First-principles data

crystal & space group & case & functional & CBM depth below vacuum [eV] \\
\hline
LaCuO₃ (lanthanum copper oxide) & Pbcm & (100) surface plane, 8.0 Å thick film & DFT-HSE06 & 3.7 \\
AuTlBr₄ (gold thallium bromide) & C2/m & sheet, 1-layer & HISS+SOC & 5.3 \\
ordered Cd₀.₈Zn₀.₂S₀.₈Te₀.₂(100) surface & Imm2 & 8.3 Å thick film & DFT-PBEsol & 4.2 \\
Ag₂SeO₄(001) surface & Fddd & 6.3 Å thick film & BLYP+D3(BJ) & 5.1 \\